Computed values

At the DFT (PBEsol) level, the (001) facet of Zn$_{4}$Rh$_{2}$Mg$_{3}$ in C2/m (7.7 Å film) shows a density of states within about 0.2 eV of the Fermi energy of 0.390 states/eV per atom. At the vdW-DF2 level, the (11$\bar{2}$0) facet of Co$_{3}$RhRu$_{3}$ in R3m (3.9 Å film) shows a density of states within about 0.2 eV of the Fermi energy of 1.593 states/eV per atom, a spin polarization near the Fermi level of -21.17 % and a max. atomic spin moment m$_{s}$ of 1.763 Bohr magnetons. At the rev-vdW-DF2 level, the (100) surface of HfTi2Ga2 in P4/mbm (3.6 Å film) shows a density of states within about 0.2 eV of the Fermi energy of 1.450 states/eV per atom. According to r2SCAN meta-GGA, the (0001) facet of SnNi$_{3}$ in P6$_{3}$/mmc (8.4 Å film) (remark: doubtful: the average over energy may be far from the value at the Fermi level itself, and can even change the other way) has a density of states within about 0.2 eV of the Fermi energy of 1.139 states/eV per atom. According to DFT (PBEsol), BiHfMg in P4/nmm has a density of states within about 0.2 eV of the Fermi energy of 0.310 states/eV per atom, a G$_{Hill}$ of 35.52 GPa, a Hill Young's modulus E$_{H}$ of 91.04 GPa, a C$_{11}$ of 113.3 GPa, a C$_{12}$ of 57.48 GPa and a C$_{13}$ of 36.84 GPa. According to HISS, the (010) facet of W$_{2}$Si in Fddd (6.3 Å film) has a density of states within about 0.2 eV of the Fermi energy of 0.533 states/eV per atom. According to v2-sregTM, the (110) facet of NiRh$_{3}$ in Pmmm (6.5 Å film) has a density of states within about 0.2 eV of the Fermi energy of 1.586 states/eV per atom, a spin polarization near the Fermi level of 3.71 % and a max. atomic spin moment m$_{s}$ of 0.837 Bohr magnetons. According to GAM, the (11-20) surface of HfPdNiAl in P63mc (10.4 Å film) has a density of states within about 0.2 eV of the Fermi energy of 0.683 states/eV per atom. According to SOGGA, the (100) facet of AlCoGe in P4/nmm (9.7 Å film) has a density of states within about 0.2 eV of the Fermi energy of 0.566 states/eV per atom and a max. atomic spin moment m$_{s}$ of 0.000 Bohr magnetons. According to optB86b-vdW, the (11$\bar{2}$0) facet of InZrSeS in R3m (5.4 Å film) has a density of states within about 0.2 eV of the Fermi energy of 0.391 states/eV per atom. According to HSE12s, the (001) facet of Cu$_{2}$Sr$_{3}$Ge$_{3}$ in Cmcm (7.9 Å film) has a density of states within about 0.2 eV of the Fermi energy of 0.765 states/eV per atom. According to HSE06 hybrid DFT, the (10$\bar{1}$0) facet of Pd$_{2}$Ca$_{6}$Ge in P$\bar{6}$2m (13.4 Å film) has a density of states within about 0.2 eV of the Fermi energy of 0.615 states/eV per atom. At the HISS level, the (110) surface of ScHfRhCo in F-43m (6.7 Å film) (remark: doubtful) shows a density of states within about 0.2 eV of the Fermi energy of 0.424 states/eV per atom. At the r2SCAN meta-GGA level, the (100) facet of NiHfGe$_{2}$ in P4/nmm (7.6 Å film) shows a density of states within about 0.2 eV of the Fermi energy of 0.586 states/eV per atom. According to DFT (PBEsol), the (100) surface of Sc3CAs in Cmcm (3.5 Å film) has a density of states within about 0.2 eV of the Fermi energy of 1.230 states/eV per atom. According to r2SCAN+rVV10, InAl5 in P4/mmm has a density of states within about 0.2 eV of the Fermi energy of 0.402 states/eV per atom.